Calculated properties

cyclo-CH$_2$CH$_2$CHCHCH/RuAl(110) (Al/Ru termination) by RPBE//rev-vdW-DF2 (remark: the same calculation in rev-vdW-DF2 missed its lab check) → formation energy relative to CH$_4$(g) and H$_2$(g) 5.49 eV
Ge_2Si≡Ge• defect near the interface of SiO$_2$ on unstrained Si$_{0.25}$Ge$_{0.75}$(001), 0.5 Å into the Si0.25Ge0.75 from interface 2, total charge 0, reaction: Ge• + NH3 → Ge-NH2 + H by HSE06 (remark: one path at one site in one model; the bonds that change differ from those named; the released atom ends up bonded, not free; an end point may not be fully relaxed; not checked against measurements) → energy at the top of the minimum-energy path relative to the unreacted neutral dangling bond and isolated NH$_3$ 1.14 eV, final-state energy on the reaction path, measured from the unreacted neutral dangling bond and isolated NH$_3$ 0.68 eV
amorphous In-Ga-Zn oxide (In:Ga:Zn = 2:1:2), O atom (of those within 4 Å) whose 1s level changes most at interstitial H (charge -1) by HSE06 on r2SCAN geometries (remark: such values missed their lab check; a learned potential made the glass; some sites aren't minima in HSE06; some sites include a lasting rearrangement of the glass; most sites probably have a lower form) → mean magnitude of the nuclear quadrupole coupling constant C_Q of ¹⁷O over the 5 sites bonded to 1 In, 1 Ga and 1 Zn 4.49 MHz, mean abs(C_Q) of ¹⁷O bonded to 1 In and 3 Zn (4 sites) 3.18 MHz
amorphous oxide of Ga and Zn in the atomic ratio 5:1, O atom (neighbours Ga at 1.81 Å (which has 4 O), Ga at 1.92 Å (5 O), Zn at 2.02 Å (4 O)), pristine structure from quench run 5, 1 eV line broadening, absolute energy scale set by the measured peak of ZnO by r2SCAN with a full core hole (remark: such values missed their lab check; a learned potential made the glass) → leading-edge position of the O K-edge XAS at σ$_{abs}$ = 0.25 Mb 532.17 eV, centre of gravity of the oxygen K-edge X-ray absorption spectrum over 528–548 eV 538.85 eV, energy position of peak 1 of 3 in the O K-edge X-ray absorption near-edge structure 534.6 eV, O K-edge absorption peak energy (2nd of 3 peaks) 540.2 eV, hν at O K-edge XAS peak 3 of 3 543.7 eV